SrRh6SiAs3 [#187], neutral point defect Rh(i), 33-atom cell, from the pure elements by HSE06 hybrid DFT (remark: doubtful: it includes the strain energy of another functional's geometry) => defect formation enthalpy ΔHf 3.62 eV
Ba2IrO6 [#225], neutral point defect Ba(i), 72-atom cell, from the pure elements by DFT (PBEsol) => defect formation enthalpy ΔHf -4.52 eV
Ta3W13 [Amm2], neutral W vacancy (site 1 of 7), 32-atom cell, Ta-rich by PET-OMAD-S (machine-learned potential) => defect formation enthalpy ΔHf 3.48 eV
HgGeF6 [#148], neutral point defect V(F), 32-atom cell, from the pure elements by r2SCAN meta-GGA => defect formation enthalpy ΔHf 4.10 eV
La3CoGaS7 [#173], neutral point defect Cu(i), 24-atom cell, from the pure elements by AM05 (remark: doubtful: it includes the strain energy of another functional's geometry) => defect formation enthalpy ΔHf 0.41 eV
Pd5SnGe [#123], neutral point defect Pd(Sn), 28-atom cell, from the pure elements by DFT (PBEsol) => defect formation enthalpy ΔHf 2.23 eV
La2AgAu3Sn4 [P-4m2], neutral La vacancy, 30-atom cell, from the pure elements by r2SCAN meta-GGA => defect formation enthalpy ΔHf 3.78 eV
SnSiO3 [R-3], neutral Sn vacancy, 30-atom cell, from the pure elements by MACE-MPA-0 (machine-learned potential) => defect formation enthalpy ΔHf 4.00 eV
Ba2V5O9 [#123], neutral point defect Ba(V) (6-fold site), 32-atom cell, from the pure elements by r2SCAN+rVV10 => defect formation enthalpy ΔHf 7.17 eV
IrRh2NiAl4 [#166], neutral point defect Ni(Ir), 32-atom cell, from the pure elements by DFT-LDA (remark: doubtful: it includes the strain energy of another functional's geometry) => defect formation enthalpy ΔHf 0.88 eV
HfMoSi4 [#123], neutral point defect V(Mo), 24-atom cell, from the pure elements by HSE06 hybrid DFT (remark: doubtful: it includes the strain energy of another functional's geometry) => defect formation enthalpy ΔHf 4.69 eV
LaGe2NbO8 [#82], neutral point defect V(Nb), 60-atom cell, from the pure elements by r2SCAN meta-GGA => defect formation enthalpy ΔHf 14.39 eV
Ti2Pt9Zn [#123], neutral point defect V(Ti), 24-atom cell, from the pure elements by DFT (PBEsol) => defect formation enthalpy ΔHf 4.70 eV
Ti5Pt3 [#65], neutral point defect V(Pt) (next to 4 Pt and 8 Ti), 32-atom cell, Pt-rich by DFT (PBEsol) => defect formation enthalpy ΔHf 3.37 eV
HfTi3O8 [#8], neutral point defect V(Ti) (site 2 of 3), 36-atom cell, from the pure elements by DFT (PBEsol) => defect formation enthalpy ΔHf 15.91 eV
NbWMo2Si8 [#123], neutral point defect V(Si) (next to 4 Mo, 1 Nb and 5 Si), 48-atom cell, from the pure elements by DFT (PBEsol) => defect formation enthalpy ΔHf 3.23 eV